Calculated properties

We ran DFT (r2SCAN) on Ga substituting for Sn in MgSnSb2 (space group I-42d) (1 in 10) and found that its calculated widest gap in the density of states around E$_{F}$ is 0.800 eV and its calculated HOMO-LUMO gap is 0.000 eV.
We ran hybrid DFT (HSE06) on the (11-20) surface of LaFe (space group R-3m) (3.9 Å film) and found that its calculated electronic band gap is 0.00 eV.
When a Ni substitutional on Hf (NiHf) (4-fold site) in Ge$_{2}$Hf$_{3}$ (space group P4/mbm) (1/18 substitution) is calculated with MACE-MPA-0 (machine-learned potential), the ΔE$_{sub}$ is 1.21 eV.
We ran DFT-PBEsol on Co$_{2}$SnTi (110) (space group P4/mmm) (6.5-Å-thick slab) and found that its work function Φ is 4.46 eV.
When Mg4Pd3Au (space group R-3m) is calculated with EAM (force field), the elastic stiffness coefficient c$_{11}$ is 164.0 GPa, the elastic stiffness coefficient c$_{12}$ is 76.60 GPa, the elastic stiffness coefficient c$_{13}$ is 50.66 GPa, the elastic stiffness coefficient c$_{33}$ is 190.6 GPa and the elastic stiffness coefficient c$_{44}$ is 18.88 GPa.
We ran DFT-PBEsol on neutral antisite Tl on the S sublattice (TlS) in RbSTl (space group C2/m) (36-atom supercell, referenced to the pure elements) (remark: doubtful: it relaxed to a cell whose proportions differ from the given one's by over 8%) and found that its E$_{f}$ is 3.18 eV.
When BeS$_{3}$SeZn$_{3}$ (space group R3m) is calculated with DFT-PBEsol, the B$_{0}$ is 79 GPa.
We ran rev-vdW-DF2 on Ag$_{11}$NiSn$_{4}$ (space group Pmm2) and found that its electronic density of states near the Fermi level (within about 0.4 eV) is 0.333 states/eV per atom.
When Ni substituting for Cu in LiCuIn2S4 (space group I-4) (1 in 4) is calculated with r²SCAN+rVV10, the net magnetic moment of the simulation cell (spin only) is 1 μ_B and the highest spin magnetic moment among all atomic sites is 0.900 μ_B.
We ran hybrid DFT (HSE06) on the (010) surface of InGa2P2Sb (space group Cm) (6.2 Å film) and found that its valence band maximum below the vacuum level is 5.50 eV.
We ran N12 on a Zr substitutional on Ti (ZrTi) in Mo$_{2}$Ti (space group I4/mmm) (1/9 substitution) (remark: doubtful: it includes the strain energy of another functional's geometry) and found that its ΔE$_{sub}$ is 0.40 eV.
We ran DFT-PBEsol on a Cl substitutional on O (ClO) (6-fold site) in K$_{3}$NO$_{3}$ (space group I4cm) (1/12 substitution) and found that its net magnetic moment of the simulation cell (spin only) is 1 μ_B and its highest spin magnetic moment among all atomic sites is 0.111 μ_B.